Relaxed structures from a DFT study of the In vacancy at the P core of the 90° Shockley partial in InP (F-43m)

They can include metastable forms and reference structures, such as a clean host or a free molecule. Learned potentials proposed many of the starting structures, and made any amorphous part.

The defect in the dipole's cell (In287P288, charge +1, net moment 2 μB), relaxed in r2SCAN:
575
Lattice="20.4103 -20.5032 0.021 22.9027 20.5032 -0.0398 0 0 16.707" pbc="T T T"
P 11.423 -10.687 0.013
P 21.125 -7.257 0.004
P 28.227 -7.315 0.001
In 30.618 -6.524 0.017
In 8.947 -6.416 0.013
In 23.534 -6.396 0.003
P 30.532 -3.976 0.001
P 8.853 -3.849 0.012
P 23.66 -3.84 -0.004
In 3.964 -3.009 0.002
In 18.911 -2.978 0
In 26.066 -2.958 0.001
P 3.584 -0.457 0.027
P 19.314 -0.439 0.002
In 29.168 0.305 0.022
In 8.18 0.433 0.04
P 22.073 2.991 -0.007
P 15.017 3.116 -0.007
In 31.96 3.685 0.034
In 24.508 3.846 -0.005
In 17.396 3.927 0.002
P 31.925 6.282 0.029
P 24.609 6.406 -0.007
P 17.445 6.469 0.01
In 27.042 7.225 0.001
In 34.326 7.229 -0.02
In 19.842 7.304 -0.002
P 12.652 9.827 -0.006
P 27.059 9.793 -0.009
P 19.838 9.857 0.009
In 29.485 10.624 0.008
In 15.038 10.691 0.045
In 22.241 10.697 -0.008
P 29.442 13.199 -0.018
P 22.179 13.256 -0.01
In 17.356 14.119 0.031
In 24.588 14.089 -0.022
P 24.454 16.651 -0.035
In 19.621 17.524 -0.011
P 37.637 -3.816 0.081
P 14.975 13.248 0.111
In 32.933 -3.495 0.202
In 14.554 0.608 0.203
P 33.783 0.343 1.432
In 12.051 0.637 1.432
P 12.737 -3.726 1.945
P 35.954 -0.232 1.873
In 12.661 -6.321 2.036
P 30.354 -0.596 2.03
In 25.38 0.419 2.005
P 33.388 2.546 1.974
P 11.448 3.069 2.009
In 35.698 3.766 2.017
In 6.769 3.899 2.033
In 13.811 3.982 2.046
In 9.079 7.311 2.038
P 22.878 20.061 2.04
P 17.656 -17.486 2.088
In 20.063 -16.644 2.092
P 19.933 -14.09 2.09
P 27.106 -14.063 2.075
In 15.068 -13.247 2.092
In 22.332 -13.239 2.088
P 15.048 -10.672 2.087
P 22.285 -10.687 2.088
P 29.46 -10.658 2.082
In 10.215 -9.814 2.111
In 17.471 -9.814 2.093
In 24.68 -9.827 2.092
In 31.869 -9.85 2.097
P 24.695 -7.28 2.091
P 31.835 -7.311 2.103
P 10.229 -7.217 2.096
P 17.508 -7.248 2.098
In 19.934 -6.398 2.094
In 27.091 -6.432 2.099
P 5.217 -3.854 2.102
P 27.163 -3.894 2.081
P 20.074 -3.838 2.099
In 7.636 -2.976 2.132
In 22.502 -2.966 2.085
In 29.517 -2.957 2.123
In 15.267 -2.942 2.066
In 36.36 -2.846 2.085
P 15.852 -0.442 2.146
P 22.918 -0.427 2.063
In 4.769 0.426 2.117
In 18.243 0.44 2.127
In 40.877 0.469 2.054
P 4.416 2.971 2.072
P 18.505 2.994 2.091
P 25.739 2.969 2.058
In 28.226 3.762 2.053
In 20.91 3.86 2.088
P 28.27 6.339 2.073
P 35.559 6.34 2.052
P 21.006 6.42 2.087
P 13.854 6.507 2.085
In 30.726 7.131 2.139
In 16.258 7.308 2.096
In 23.416 7.27 2.082
P 30.722 9.736 2.088
P 23.436 9.832 2.081
P 16.242 9.854 2.118
In 18.635 10.706 2.095
In 25.854 10.667 2.078
P 25.808 13.235 2.07
P 18.57 13.261 2.099
In 20.966 14.105 2.079
In 28.227 14.079 2.071
P 20.827 16.661 2.071
In 23.22 17.509 2.053
In 34.188 -6.378 2.227
P 7.231 -0.422 2.222
P 34.036 -3.772 2.401
P 12.184 -0.407 3.85
In 28.942 0.284 3.937
P 37.619 -3.79 4.135
In 11.595 -2.916 4.093
P 26.475 -0.467 4.115
P 39.614 -0.398 4.09
In 37.156 0.515 4.078
P 29.417 2.824 4.135
P 14.918 2.992 4.123
P 7.933 3.12 4.149
In 24.533 3.836 4.145
In 39.344 3.875 4.144
In 10.318 3.979 4.102
P 31.957 6.055 4.148
P 10.277 6.507 4.127
In 34.297 7.161 4.146
P 24.434 16.636 4.143
P 21.252 -17.521 4.183
In 23.641 -16.654 4.18
P 16.311 -14.075 4.18
P 23.522 -14.106 4.178
In 18.724 -13.231 4.179
In 25.91 -13.243 4.174
P 11.42 -10.738 4.183
P 18.684 -10.674 4.177
P 25.86 -10.699 4.177
In 28.252 -9.855 4.174
In 13.824 -9.797 4.169
In 21.094 -9.824 4.178
P 21.124 -7.269 4.178
P 28.241 -7.324 4.182
P 13.85 -7.204 4.151
In 30.644 -6.542 4.204
In 16.299 -6.376 4.185
In 23.529 -6.405 4.178
In 9.019 -6.305 4.186
P 30.581 -4.04 4.17
P 23.65 -3.853 4.174
P 16.413 -3.808 4.195
P 9.046 -3.687 4.187
In 3.936 -3.021 4.18
In 18.883 -2.964 4.184
In 26.055 -2.989 4.164
In 40.004 -2.948 4.154
P 3.559 -0.47 4.165
P 19.334 -0.43 4.243
In 1.149 0.432 4.156
In 14.643 0.432 4.202
In 21.778 0.438 4.183
P 22.096 2.989 4.166
P 36.916 3.048 4.16
In 31.995 3.295 4.194
In 17.321 3.856 4.168
P 17.408 6.415 4.181
P 24.625 6.403 4.159
In 27.057 7.232 4.15
In 12.674 7.329 4.171
In 19.81 7.271 4.172
P 19.821 9.829 4.175
P 27.085 9.809 4.156
P 12.646 9.862 4.178
In 15.041 10.698 4.197
In 22.225 10.68 4.168
In 29.516 10.66 4.16
P 14.994 13.248 4.244
P 22.166 13.239 4.164
P 29.505 13.255 4.15
In 17.362 14.148 4.163
In 24.573 14.076 4.155
In 8.271 0.611 4.321
In 32.766 -2.87 4.534
P 32.102 -0.455 5.188
In 10.971 0.631 5.8
P 30.071 -0.662 6.041
P 36.125 -0.463 6.176
In 25.381 0.434 6.224
In 40.85 0.445 6.18
P 4.411 2.979 6.248
P 25.725 2.979 6.236
P 11.444 3.089 6.194
In 28.198 3.778 6.196
In 13.861 3.895 6.234
In 20.902 3.85 6.246
P 28.267 6.347 6.229
P 13.845 6.443 6.243
P 35.573 6.403 6.248
In 30.735 7.101 6.197
In 9.077 7.303 6.225
In 23.416 7.259 6.244
P 30.725 9.717 6.226
In 25.852 10.654 6.24
P 25.801 13.221 6.239
P 18.56 13.254 6.241
In 20.955 14.106 6.245
In 28.219 14.061 6.23
P 20.806 16.665 6.219
In 23.205 17.512 6.224
P 22.878 20.068 6.202
P 17.638 -17.505 6.277
In 20.047 -16.655 6.274
P 19.923 -14.1 6.271
P 27.102 -14.064 6.272
In 15.081 -13.222 6.266
In 22.324 -13.247 6.27
P 15.055 -10.654 6.256
P 22.28 -10.693 6.269
P 29.455 -10.664 6.263
In 10.214 -9.826 6.262
In 17.479 -9.813 6.264
In 24.676 -9.833 6.264
In 31.856 -9.845 6.292
P 17.518 -7.253 6.26
P 24.689 -7.286 6.268
P 31.838 -7.315 6.301
P 10.225 -7.227 6.269
In 27.088 -6.454 6.271
In 19.942 -6.4 6.266
In 12.656 -6.33 6.257
P 5.204 -3.876 6.257
P 27.137 -3.914 6.272
P 20.082 -3.843 6.263
P 12.723 -3.732 6.259
In 29.529 -3.145 6.272
In 7.62 -2.989 6.254
In 22.508 -2.971 6.263
In 36.481 -3.001 6.271
In 15.23 -2.919 6.299
P 7.065 -0.465 6.295
P 22.944 -0.436 6.265
In 4.664 0.428 6.26
In 18.093 0.446 6.306
P 18.485 2.99 6.256
In 35.67 3.845 6.282
In 6.771 3.898 6.267
P 21.002 6.413 6.256
In 16.239 7.297 6.265
P 16.229 9.848 6.281
P 23.433 9.822 6.251
In 18.626 10.698 6.253
In 34.209 -6.443 6.362
P 34.144 -3.908 6.421
P 15.613 -0.373 6.407
P 33.293 2.868 6.421
In 33.784 0.361 6.88
P 10.539 -0.476 8.065
In 29.097 0.395 8.216
In 37.354 0.406 8.214
In 13.837 -9.81 8.35
P 13.881 -7.232 8.329
P 16.46 -3.838 8.347
In 11.271 -2.961 8.261
P 26.601 -0.441 8.287
P 39.754 -0.445 8.3
In 21.748 0.446 8.328
P 29.402 2.939 8.309
P 7.956 2.988 8.325
P 22.078 2.994 8.339
P 15.019 3.115 8.342
In 24.516 3.846 8.32
In 10.298 3.943 8.296
In 17.396 3.93 8.348
In 39.311 3.856 8.333
P 24.614 6.405 8.334
P 10.267 6.473 8.306
In 27.051 7.219 8.32
In 34.316 7.226 8.336
In 12.671 7.281 8.331
In 19.841 7.309 8.344
P 12.651 9.814 8.34
P 27.061 9.787 8.329
P 19.83 9.863 8.347
In 29.493 10.605 8.313
In 22.237 10.696 8.339
P 29.444 13.185 8.317
P 22.17 13.256 8.335
In 17.377 14.057 8.349
In 24.582 14.086 8.327
P 24.445 16.648 8.313
In 19.622 17.503 8.327
P 21.253 -17.528 8.359
In 23.639 -16.658 8.359
P 16.295 -14.089 8.359
P 23.53 -14.103 8.356
In 18.711 -13.237 8.359
In 25.909 -13.204 8.351
P 11.419 -10.689 8.367
P 18.677 -10.676 8.357
P 25.88 -10.66 8.353
In 21.089 -9.821 8.356
In 28.278 -9.81 8.35
P 21.124 -7.262 8.359
P 28.295 -7.263 8.358
In 8.945 -6.419 8.357
In 16.321 -6.398 8.351
In 23.533 -6.397 8.357
In 30.696 -6.423 8.384
P 8.851 -3.852 8.361
P 30.778 -3.871 8.373
P 37.669 -3.904 8.351
P 23.662 -3.839 8.358
In 3.957 -3.014 8.352
In 18.908 -2.976 8.353
In 26.071 -2.963 8.352
P 3.582 -0.46 8.384
P 19.321 -0.437 8.353
In 1.14 0.42 8.353
In 8.179 0.43 8.393
P 36.906 2.943 8.355
In 31.884 3.731 8.411
P 31.902 6.313 8.36
P 17.444 6.473 8.35
In 15.038 10.673 8.378
P 14.987 13.218 8.426
In 33.185 -3.067 8.626
In 14.555 0.608 8.552
P 33.951 -0.621 9.33
In 12.051 0.633 9.783
P 36.023 -0.621 10.164
P 12.737 -3.719 10.296
P 17.655 -17.509 10.444
In 20.058 -16.651 10.446
P 19.929 -14.097 10.442
P 27.101 -14.069 10.428
In 15.036 -13.273 10.447
In 22.329 -13.239 10.44
P 15.037 -10.69 10.442
P 22.289 -10.684 10.44
P 29.451 -10.671 10.436
In 31.861 -9.888 10.445
In 17.461 -9.827 10.446
In 24.685 -9.819 10.441
P 24.711 -7.267 10.441
P 10.228 -7.2 10.446
In 19.929 -6.402 10.446
In 27.11 -6.415 10.438
In 12.663 -6.311 10.387
P 5.215 -3.864 10.449
P 27.208 -3.863 10.433
In 22.492 -2.963 10.436
In 29.608 -3.037 10.441
In 15.268 -2.936 10.417
P 30.049 -0.505 10.396
P 22.909 -0.424 10.42
In 25.36 0.44 10.356
In 40.851 0.443 10.414
P 4.419 2.966 10.424
P 18.508 3.002 10.44
P 25.71 2.985 10.413
P 11.449 3.064 10.36
In 35.549 3.706 10.427
In 28.176 3.798 10.414
In 6.77 3.894 10.384
In 20.915 3.868 10.436
In 13.812 3.975 10.397
P 35.52 6.307 10.415
P 21.006 6.428 10.437
P 28.252 6.368 10.423
P 13.855 6.499 10.435
In 30.686 7.208 10.445
In 9.073 7.3 10.39
In 16.261 7.296 10.444
In 23.422 7.27 10.428
P 23.435 9.832 10.43
P 30.711 9.791 10.428
In 18.637 10.69 10.448
In 25.857 10.661 10.422
P 25.805 13.229 10.418
In 20.963 14.094 10.432
In 28.227 14.067 10.412
P 20.823 16.65 10.421
In 23.217 17.501 10.406
P 22.863 20.053 10.398
In 10.216 -9.791 10.455
P 31.839 -7.359 10.452
P 17.504 -7.257 10.452
P 20.067 -3.84 10.452
In 36.505 -3.134 10.475
In 7.634 -2.98 10.482
P 15.855 -0.437 10.497
In 4.77 0.421 10.471
In 18.247 0.446 10.475
P 16.244 9.838 10.46
P 18.571 13.242 10.453
In 34.213 -6.517 10.574
P 7.231 -0.426 10.575
P 33.045 2.86 10.567
P 34.151 -3.988 10.763
In 32.356 0.399 11.071
P 12.187 -0.404 12.204
In 11.596 -2.912 12.446
P 39.56 -0.429 12.442
In 28.83 0.402 12.432
In 37.056 0.423 12.421
P 21.262 -17.527 12.528
In 23.647 -16.655 12.529
P 16.292 -14.104 12.527
P 23.522 -14.107 12.529
In 18.709 -13.247 12.528
In 25.908 -13.244 12.526
P 11.423 -10.686 12.536
P 18.678 -10.687 12.528
P 25.857 -10.699 12.528
In 28.248 -9.86 12.525
In 13.833 -9.776 12.52
In 21.089 -9.83 12.528
P 21.124 -7.271 12.528
P 28.238 -7.325 12.529
P 13.854 -7.187 12.503
In 30.65 -6.589 12.541
In 16.303 -6.368 12.537
In 23.528 -6.402 12.524
In 9.02 -6.296 12.539
P 30.626 -4.071 12.509
P 16.413 -3.801 12.547
P 23.651 -3.847 12.518
P 9.046 -3.681 12.54
In 3.936 -3.03 12.531
In 18.881 -2.959 12.536
In 26.054 -2.983 12.507
P 3.558 -0.478 12.517
P 26.426 -0.442 12.493
In 1.147 0.424 12.507
In 21.769 0.446 12.539
P 29.362 2.928 12.53
P 14.921 2.994 12.477
P 22.09 2.996 12.522
P 36.878 2.972 12.489
P 7.932 3.113 12.5
In 24.523 3.847 12.514
In 39.312 3.838 12.478
In 17.324 3.858 12.521
In 10.317 3.969 12.454
P 17.409 6.417 12.538
P 24.623 6.412 12.517
P 10.274 6.495 12.477
In 27.055 7.242 12.52
In 34.316 7.23 12.498
In 12.673 7.306 12.524
In 19.812 7.274 12.529
P 12.648 9.836 12.528
P 19.818 9.833 12.541
P 27.082 9.818 12.514
In 22.225 10.676 12.523
In 29.507 10.68 12.518
P 22.163 13.236 12.523
P 29.503 13.27 12.504
In 24.573 14.071 12.508
P 24.432 16.63 12.498
In 19.623 17.535 12.504
P 37.679 -3.879 12.594
P 19.328 -0.424 12.595
In 14.646 0.434 12.555
In 31.846 3.772 12.622
P 31.887 6.347 12.565
In 15.056 10.63 12.564
P 15.023 13.165 12.61
In 17.388 14.071 12.558
In 8.274 0.604 12.674
In 32.889 -3.073 12.82
P 32.252 -0.614 13.588
In 10.973 0.63 14.155
P 30.155 -0.636 14.362
In 29.516 -3.118 14.539
In 40.833 0.437 14.517
P 11.444 3.088 14.55
P 22.867 20.064 14.549
P 17.653 -17.51 14.598
In 20.058 -16.657 14.61
P 19.923 -14.101 14.618
P 27.099 -14.071 14.623
In 15.09 -13.215 14.613
In 22.324 -13.247 14.619
P 22.278 -10.692 14.62
P 29.45 -10.677 14.613
P 15.058 -10.647 14.605
In 31.856 -9.873 14.639
In 10.217 -9.801 14.628
In 17.483 -9.81 14.615
In 24.673 -9.832 14.614
P 24.684 -7.282 14.616
P 10.226 -7.207 14.626
P 17.521 -7.25 14.611
In 19.944 -6.398 14.617
In 27.081 -6.446 14.611
In 12.66 -6.32 14.612
P 5.206 -3.874 14.613
P 27.131 -3.9 14.609
P 20.081 -3.842 14.612
P 12.725 -3.724 14.613
In 7.622 -2.989 14.609
In 22.506 -2.971 14.613
P 36.078 -0.465 14.597
P 22.924 -0.434 14.623
In 4.666 0.425 14.609
In 25.35 0.447 14.62
P 4.411 2.975 14.6
P 18.483 2.992 14.613
P 25.706 2.99 14.613
In 28.173 3.796 14.63
In 6.771 3.892 14.618
In 13.862 3.893 14.591
In 20.9 3.852 14.607
In 35.661 3.87 14.59
P 13.845 6.441 14.603
P 21.002 6.414 14.614
P 28.251 6.368 14.618
P 35.576 6.424 14.585
In 9.075 7.291 14.574
In 16.243 7.284 14.632
In 23.417 7.261 14.607
P 23.435 9.824 14.609
P 30.71 9.791 14.617
In 18.629 10.693 14.634
In 25.853 10.657 14.604
P 25.803 13.223 14.596
In 20.962 14.103 14.612
In 28.221 14.063 14.591
P 20.817 16.663 14.6
In 23.214 17.51 14.586
P 31.831 -7.341 14.652
In 34.225 -6.534 14.705
In 36.503 -2.992 14.676
In 15.232 -2.915 14.654
P 7.067 -0.465 14.651
In 18.09 0.449 14.662
P 33.259 2.945 14.669
In 30.685 7.207 14.659
P 16.235 9.834 14.665
P 18.566 13.251 14.658
P 34.177 -3.975 14.794
P 15.611 -0.369 14.762
In 33.812 0.523 15.381
P 10.54 -0.475 16.421
In 11.273 -2.959 16.618
P 26.622 -0.447 16.629
In 37.381 0.481 16.577
P 36.972 3.014 16.626
P 21.248 -17.528 16.707
In 23.636 -16.665 16.71
P 16.318 -14.06 16.705
P 23.522 -14.111 16.707
In 18.731 -13.219 16.709
In 25.9 -13.221 16.703
P 18.684 -10.662 16.709
P 25.857 -10.681 16.705
In 28.255 -9.853 16.701
In 13.841 -9.806 16.701
In 21.095 -9.814 16.709
P 13.883 -7.229 16.681
In 16.323 -6.396 16.703
P 16.462 -3.837 16.7
P 39.759 -0.427 16.657
In 1.14 0.422 16.696
In 21.738 0.444 16.692
P 29.458 2.883 16.669
P 7.956 2.991 16.681
In 10.299 3.947 16.651
In 39.371 3.892 16.652
P 10.268 6.478 16.66
In 12.673 7.29 16.688
